Computed values

According to rev-vdW-DF2, the reaction Ir(acac)3* → Ir(CH3C(O)CC(CH3)O)(acac)2* + H* on Ir(211) predosed with 4.4 Al per nm² (1.82 nm² cell, acac: acetylacetonate) (remark: this method missed its lab check on clean surfaces' barriers; the clean surface was searched harder than the layer) has a ΔE_TS relative to the clean surface (gas-phase reference for both) of -0.07 eV. According to optB88-vdW//rev-vdW-DF2, CH3CH2I(ads) → CH2CH2I(ads) + H(ads) on Mo(110) at a N(CH3)2 precoverage of 4.5 nm⁻² (in-plane cell area 1.12 nm²) (remark: the same calculation in rev-vdW-DF2 missed its lab check on clean surfaces' barriers; the layer rearranges into a higher form than its reference, and a lower one may exist; a lower path, on which other bonds change too, may exist; the clean surface's value is doubtful; a reactant or product has no intact minimum) has a ΔE_TS relative to the clean surface (gas-phase reference for both) of 1.67 eV. At the RPBE//rev-vdW-DF2 level, the surface reaction (CH3)3CNH2* → CH3C(CH2)(CH3)NH2* + H* on the (0001) face of ruthenium at an initial methylcyclopentadienyl (MeCp) coverage of 1.9 nm⁻² (in-plane cell area 1.59 nm²) (remark: the clean surface's cell may differ in width) shows a ΔE_TS relative to the clean surface (gas-phase reference for both) of 0.64 eV. According to rev-vdW-DF2, the reaction Rh(C2H4)2(Cp)* + O* → Rh(C2H4)2* + cyclo[CH(O)CHCHCHCH]* on Rh(111) precovered with 5.1 O per nm² (1.57 nm² cell) (remark: this method missed its lab check on clean surfaces' barriers; only an estimate, as no saddle converged; the clean surface's cell may differ in width; the clean surface's value is doubtful; it binds differently on the clean surface) has a ΔE_TS relative to the clean surface (gas-phase reference for both) of 1.35 eV. At the optB88-vdW//rev-vdW-DF2 level, the reaction Cu(hfac)(vtms)* → Cu(hfac)* + vtms* on Al-terminated θ-CuAl2(001) precovered with 1.6 CH3CH(CH2)CH3 per nm² (1.83 nm² cell, hfac: hexafluoroacetylacetonate, vtms: vinyltrimethylsilane, SiC5H12) (remark: the same calculation in rev-vdW-DF2 missed its lab check on clean surfaces' barriers; the layer has a lower arrangement that the search missed; the barrier may be too high, as the path starts above the reactants' lowest state; the saddle has no imaginary mode on a rigid slab; the layer rearranges into a lower form than its reference; the clean surface's value is doubtful) shows a ΔE_TS relative to the clean surface (gas-phase reference for both) of -0.45 eV. At the optB88-vdW//rev-vdW-DF2 level, the dissociation of CoH(PF3)4* into Co(PF3)4* and H* on the Si-terminated CoSi2(111) surface precovered with 6.1 Si atoms/nm² (in-plane cell area 1.49 nm²) (remark: the same calculation in rev-vdW-DF2 missed its lab check on clean surfaces' barriers; the barrier may be too low, as DFT didn't follow the whole path; the clean surface's cell may differ in width) shows a ΔE_TS relative to the clean surface (gas-phase reference for both) of -0.66 eV. At the rev-vdW-DF2 level, dissociation of adsorbed SiH4 into SiH3* and H* on Si-terminated NiSi2(111) bearing 5.2 CH2CHCH2 per nm² (in-plane cell area 1.15 nm²) (remark: this method missed its lab check on clean surfaces' barriers; the layer has a lower arrangement that the search missed; the surface itself rearranges; the search may have missed a lower arrangement of the layer; it binds differently on the clean surface) shows a ΔE_TS relative to the clean surface (gas-phase reference for both) of 0.56 eV. According to optB88-vdW//rev-vdW-DF2, the elementary step SiH4* → SiH3* + H* on CoSi(100) (Co/Si termination, CO precoverage 3.4 nm⁻²) (in-plane cell area 1.17 nm²) (remark: the same calculation in rev-vdW-DF2 missed its lab check on clean surfaces' barriers; the clean surface's value is doubtful) has a ΔE_TS relative to the clean surface (gas-phase reference for both) of 0.00 eV. At the optB88-vdW//rev-vdW-DF2 level, SiH3CH3* → SiH2CH3* + H* on Cl-precovered, Si-terminated Mo3Si(110) (8.9 Cl/nm²) (in-plane cell area 1.35 nm²) (remark: the same calculation in rev-vdW-DF2 missed its lab check on clean surfaces' barriers; the layer rearranges into a higher form than its reference, and a lower one may exist; only an estimate, as no saddle converged; it binds differently on the clean surface) shows a ΔE_TS relative to the clean surface (gas-phase reference for both) of 1.77 eV. At the rev-vdW-DF2 level, the reaction SiCl4* → SiCl3* + Cl* on Ni-terminated δ-Ni2Si(100) (axes b < a < c) precovered with 13.4 Si per nm² (1.05 nm² cell) (remark: this method missed its lab check on clean surfaces' barriers; the saddle is mainly another motion than the bond's breaking; it binds differently on the clean surface; the clean surface's value is doubtful) shows a ΔE_TS relative to the clean surface (gas-phase reference for both) of 0.61 eV. According to rev-vdW-DF2, Si3H8(ads) → SiH3SiHSiH3(ads) + H(ads) on Si-terminated PtSi(011), axes b < a < c, at an Cl precoverage of 6.3 nm⁻² (in-plane cell area 1.58 nm²) (remark: this method missed its lab check on clean surfaces' barriers; the surface itself rearranges; it binds differently on the clean surface) has a ΔE_TS relative to the clean surface (gas-phase reference for both) of 0.72 eV. At the r2SCAN+rVV10//rev-vdW-DF2 level, Cl loss from SiH2Cl2* to give SiH2Cl* and Cl* on the Si-terminated (112) facet of tetragonal-phase WSi2 already carrying 18.5 W adatoms per nm² (in-plane cell area 1.24 nm²) (remark: the same calculation in rev-vdW-DF2 missed its lab check on clean surfaces' barriers; the layer is metastable; only an estimate, as no saddle converged; it binds differently on the clean surface; further bonds break past the saddle) shows a ΔE_TS relative to the clean surface (gas-phase reference for both) of -4.45 eV. At the RPBE//rev-vdW-DF2 level, the elementary step SiH3Cl* → SiH2Cl* + H* on NiSi(111) (Ni/Si termination, CH2CHCH2 precoverage 1.7 nm⁻²) (in-plane cell area 1.16 nm²) (remark: the barrier may be too low, as DFT didn't follow the whole path; it binds differently on the clean surface; the clean surface's value is doubtful) shows a ΔE_TS relative to the clean surface (gas-phase reference for both) of -0.19 eV. According to RPBE//rev-vdW-DF2, the reaction IrCl3* + Si* → IrCl2* + SiCl* on Si-terminated IrSi(011) (axes b < a < c) precovered with 7.6 Si per nm² (1.57 nm² cell) (remark: the surface itself rearranges; the clean surface was searched harder than the layer; the clean surface's value is doubtful) has a ΔE_TS relative to the clean surface (gas-phase reference for both) of -0.57 eV. At the RPBE//rev-vdW-DF2 level, the reaction Mo((CH3)3CN)2(N(CH3)2)2* → Mo((CH3)3CN)(N(CH3)2)2* + (CH3)3CN* on Si-terminated tetragonal MoSi2(112) precovered with 4.8 H per nm² (in-plane cell area 1.65 nm²) (remark: the clean surface was searched harder than the layer; the clean surface's value is doubtful) shows a ΔE_TS relative to the clean surface (gas-phase reference for both) of 0.48 eV. At the optB88-vdW//rev-vdW-DF2 level, Cl elimination from adsorbed Nb(CH3)3Cl2 to adsorbed Nb(CH3)3Cl on Si-terminated NbSi2(10-12) already carrying 7.8 Cl/nm² (in-plane cell area 1.53 nm²) (remark: the same calculation in rev-vdW-DF2 missed its lab check on clean surfaces' barriers; the layer has a lower arrangement that the search missed; the surface itself rearranges; the layer rearranges into a higher form than its reference, and a lower one may exist; it binds differently on the clean surface) shows a ΔE_TS relative to the clean surface (gas-phase reference for both) of 4.21 eV. At the rev-vdW-DF2 level, the reaction Si2H6* → SiH3SiH2* + H* on Ru/Si-terminated CsCl-type RuSi(110) with 6.2 CO per nm² preadsorbed (in-plane cell area 0.97 nm²) (remark: this method missed its lab check on clean surfaces' barriers; the saddle has no imaginary mode on a rigid slab; it binds differently on the clean surface) shows a ΔE_TS relative to the clean surface (gas-phase reference for both) of 1.80 eV. According to RPBE//rev-vdW-DF2, the reaction Ta(CH3)3Cl2* → Ta(CH2)(CH3)2Cl2* + H* on Al-terminated Al3Ta(110) precovered with 17.2 Al per nm² (1.4 nm² cell) (remark: the barrier may be too high, as the path starts above the reactants' lowest state; a lower path, on which other bonds change too, may exist; it binds differently on the clean surface) has a ΔE_TS relative to the clean surface (gas-phase reference for both) of 0.75 eV. At the RPBE//rev-vdW-DF2 level, the reaction Ni(acac)2* → Ni(CH3C(O)CC(CH3)O)(acac)* + H* on Al/Ni-terminated NiAl(110) precovered with 1.8 CH3CH(CH2)CH3 per nm² (1.64 nm² cell, acac: acetylacetonate) shows a ΔE_TS relative to the clean surface (gas-phase reference for both) of 0.23 eV. At the r2SCAN+rVV10//rev-vdW-DF2 level, the reaction SiH3CH3* → SiH2CH3* + H* on Si-terminated C54-TiSi2(111) precovered with 8.8 Si per nm² (1.36 nm² cell) (remark: the same calculation in rev-vdW-DF2 missed its lab check on clean surfaces' barriers; it binds differently on the clean surface; the clean surface's value is doubtful) shows a ΔE_TS relative to the clean surface (gas-phase reference for both) of 0.99 eV.